According to r2SCAN+rVV10 with HSE06 band edges, F on Te's site in Cu2MgSiTe4 (space group I-42m) (in the growth that favours it most) has a formation energy with Fermi level at valence band top (charge +1) of 2.02 eV and a formation energy with Fermi level at valence band top (charge -1) of 3.53 eV.

According to r2SCAN+rVV10 with HSE06 band edges, substitutional lanthanum on the barium site (La_{Ba}) in Ba2ZnSb2 (space group Ibam) (in the growth that favours it most) has a formation energy with Fermi level at valence band top (charge +1) of 0.07 eV and a formation energy with Fermi level at valence band top (charge 0) of 0.85 eV.

According to hybrid DFT (HSE06), substitutional thulium on the strontium site (Tm_{Sr}) in SrMgSi (space group Pnma) (remark: 4f levels left out) has a transition level above valence band (+1/0) of 0.35 eV and a transition level below conduction band (+1/0) of 0.00 eV.

According to hybrid DFT (HSE06), the (20-1) surface of CaBi2O4 (space group C2/m) (ending in BiO over O, from the bulk band edges) has an electron affinity of 2.91 eV.

At the r2SCAN+rVV10 level, the (100) surface of Sn5Se7 (space group C2/m) (terminated by Sn over Se) shows a work function of 4.43 eV.

At the DFT (r2SCAN) level, the (101) surface of LaMg4Rh (space group Pmma) (terminated by Mg over La and, on the other side, terminated by La over Mg) shows a mean surface energy of 0.89 J/m² and a mean tensile surface stress averaged over directions of 0.5 N/m.

According to hybrid DFT (HSE06), F on O's site in BaMg(CO3)2 (space group R-3) (remark: further charges may be stable) has a transition level above valence band (+1/-1) of 3.43 eV and a transition level below conduction band (+1/-1) of 2.83 eV.

According to DFT (r2SCAN), the (011) surface of Sc6Ni5 (space group Immm) (terminated by Sc over Ni and Sc) has a work function of 3.08 eV.

According to DFT (r2SCAN), the (101) surface of BaPr2MnS5 (space group I4/mcm) (terminated by S over BaMn and, on the other side, terminated by Pr over S) has a mean surface energy of 0.81 J/m², a filled surface states above valence top of 0.13 eV and a mean tensile surface stress averaged over directions of 0.3 N/m.

According to DFT (r2SCAN), the (001) surface of Ca2AgSi3 (space group Fmmm) (terminated by half a layer of Ca over AgSi) has a surface energy of 1.28 J/m².

According to r2SCAN with HSE06 band edges, substitutional lithium on the strontium site (Li_{Sr}) in antiferrodistortive STO (in the growth that favours it most) (remark: By its imaginary polar vibration the perfect crystal would distort at 0 K, and these numbers are for the undistorted form) has a formation energy with Fermi level at valence band top (charge +1) of 1.75 eV and a formation energy with Fermi level at valence band top (charge -1) of 2.79 eV.

According to r2SCAN with HSE06 band edges, Sn on Bi's site in BiSnSbO6 (space group P312) (remark: further charges may be stable) has a transition level above valence band (+1/-1) of 2.04 eV and a transition level below conduction band (+1/-1) of 1.41 eV.

According to r2SCAN with HSE06 band edges, Zr on Sc's site in wolframite-type ScNbO4 (space group P2/c) (remark: further charges may be stable) has a zero phonon line (hole capture at charge 0) of 4.44 eV, a relaxation energy (hole capture at charge 0) of 0.83 eV, a mean phonon energy (hole capture at charge 0) of 82 meV, a lower bound on the Huang Rhys factor (hole capture at charge 0) of 10.1, a classical barrier to nonradiative capture (hole capture at charge 0) of 3.93 eV and an emission peak if radiative (hole capture at charge 0) of 3.61 eV.

At the DFT (r2SCAN) level, the (210) surface of ordered Mg0.75Zn0.25O (space group P-43m) (terminated by half a layer of Mg over 2 O, from the bulk band edges) shows an ionization potential of 5.59 eV.

At the r2SCAN+rVV10 with HSE06 band edges level, a lead antisite on the tellurium site (Pb_{Te}) in rock salt lead(II) telluride (space group Fm-3m) shows a transition level above valence band (+1/0) of 0.47 eV, a transition level below conduction band (+1/0) of 0.68 eV, a transition level above valence band (0/-1) of 0.47 eV, a transition level below conduction band (0/-1) of 0.68 eV, a transition level above valence band (-1/-2) of 0.49 eV and a transition level below conduction band (-1/-2) of 0.66 eV.

According to DFT (r2SCAN), the tellurium–vacancy pair moving on the silicon sublattice in silicon (space group Fd-3m) (diamond-cubic, neutral, unpaired electrons: 2) (remark: If the spin changes on the way, to 0 unpaired electrons, the barrier in r2SCAN could be as low as 1.95 eV; If the spin changes on the way, to 0 unpaired electrons, the barrier in HSE06 could be as low as 1.97 eV) has a migration barrier (in all three dimensions) of 2.09 eV and a top of the highest hop in which the guest moves of 0.41 eV.

At the r2SCAN with HSE06 band edges level, N on O's site in PdTiO4 (space group I41md) (site 8b at 0 0.31 0.99) shows a transition level above valence band (+1/0) of 0.63 eV, a transition level below conduction band (+1/0) of 1.52 eV, a transition level above valence band (0/-1) of 2.11 eV and a transition level below conduction band (0/-1) of 0.05 eV.

According to r2SCAN with HSE06 band edges, substitutional magnesium on the erbium site (Mg_{Er}) in xenotime erbium orthophosphate (remark: further charges may be stable) has a unpaired electrons outside 4f shells (charge 0) of 1 and a unpaired electrons outside 4f shells (charge -1) of 0.00.

According to r2SCAN+rVV10 on a learned potential's paths, cadmium hopping between interstitial positions in CdInPSe (space group R3m) (ion charge: 2, path: the easiest that leads in all three directions) has a migration barrier in all three directions of 1.02 eV.

According to r2SCAN+rVV10, the (001) surface of Cs2HgI4 (space group P21/m) (ending in Cs over I, from the bulk band edges) has an ionization potential of 5.23 eV.

At the DFT (r2SCAN) level, the (100) surface of ZrCuGeP (space group P4/nmm) (terminated by ZrCuGeP over ZrCuGeP) shows a tensile surface stress averaged over directions of 0.8 N/m.

According to r2SCAN+rVV10 with HSE06 band edges, Sb vacancy in Ca5Ga2Sb6 (space group Pbam) (site 4h at 0.02 0.4 0.5, in the growth that favours it most) (remark: further charges may be stable) has a formation energy with Fermi level at valence band top (charge +1) of 0.78 eV, a formation energy with Fermi level at valence band top (charge 0) of 0.88 eV and a formation energy with Fermi level at valence band top (charge -1) of 0.96 eV.

At the DFT (r2SCAN) level, the (111) surface of fluorite-type platinum dialuminide (space group Fm-3m) (terminated by Al over Pt) shows a surface energy of 1.29 J/m².

According to r2SCAN with HSE06 band edges, substitutional chlorine on the oxygen site (Cl_{O}) in wolframite-type gallium tantalate (site 4g at 0.23 0.11 0.92, in the growth that favours it most) has a formation energy with Fermi level in mid gap of 1.57 eV.

According to r2SCAN+rVV10 with HSE06 band edges, Br on Se's site in TeSe (space group P1) (site 1a at 0.5 0.23 0.68) (remark: further charges may be stable) has a unpaired electrons (charge +1) of 0.00 and a unpaired electrons (charge 0) of 1.

According to hybrid DFT (HSE06), substitutional nitrogen on the tellurium site (N_{Te}) in ZnBeTe2 (space group Pmn21) (site 2a at 0 0.39 0.27) has a transition level above valence band (0/-1) of 0.06 eV and a transition level below conduction band (0/-1) of 2.56 eV.

According to hybrid DFT (HSE06), C on N's site next to C on Si's site in β-Si3N4 (space group P63/m) has a metastable transition level above valence band (-1/-2) of 4.83 eV, a metastable transition level below conduction band (-1/-2) of 0.94 eV, a metastable transition level above valence band (-2/-3) of 4.59 eV and a metastable transition level below conduction band (-2/-3) of 1.18 eV.

According to r2SCAN+rVV10, a random alloy of Pb0.633Cr0.367Te (space group Fm-3m) has a formation energy of -0.36 eV per atom.

At the r2SCAN with HSE06 band edges level, substitutional chlorine on the oxygen site (Cl_{O}) in Mg6ZrO8 (space group Fm-3m) (site 24e at 0.24 0 0) (remark: further charges may be stable; The perfect crystal gains by a distortion that a defect or a carrier set off in another calculation, so it is probably unstable at 0 K, and these numbers are for the undistorted form) shows a zero phonon line (hole capture at charge 0) of 4.54 eV, a relaxation energy (hole capture at charge 0) of 1.19 eV, a mean phonon energy (hole capture at charge 0) of 70 meV, a lower bound on the Huang Rhys factor (hole capture at charge 0) of 17.1, a classical barrier to nonradiative capture (hole capture at charge 0) of 2.35 eV and an emission peak if radiative (hole capture at charge 0) of 3.35 eV.

According to DFT (r2SCAN), Ta5MnRu4 (space group P4/mmm) has a nearest neighbours (Ta–Mn) of 2.64 Å and a nearest neighbours (Ta–Ru) of 2.68 Å.

At the r2SCAN with HSE06 band edges level, the hydrogen interstitial (H_{i}) in RuAsTe (space group P21/c) (in the growth that favours it most) shows a formation energy with Fermi level at valence band top (charge +1) of 0.66 eV, a formation energy with Fermi level at valence band top (charge 0) of 2.28 eV and a formation energy with Fermi level at valence band top (charge -1) of 3.96 eV.

According to r2SCAN with HSE06 band edges, substitutional aluminum on the magnesium site (Al_{Mg}) in Mg2(SeO3)F2 (space group Pnma) has a unpaired electrons (charge +1) of 0.00, a unpaired electrons (charge 0) of 1, a unpaired electrons (charge -1) of 0.00 and a unpaired electrons (charge -3) of 0.00.